Computed values

1. orthorhombic NiCuIn in No. 74: DFT-PBEsol (remark: without LO-TO splitting) top zone-centre optical mode 298 1/cm